Computed values

crystal; symmetry; method; C44 [GPa]; VRH Poisson's ratio; longitudinal acoustic velocity (polycrystalline average) [km s⁻¹]; polycrystalline transverse sound velocity [km s⁻¹]; ΘD (elastic) [K]
tetragonal AgCuAl2Te4; I-42m, no. 121; PET-OMat-S+D3(BJ) (machine-learned potential); 22.38; 0.357; 3.751; 1.767; 194.1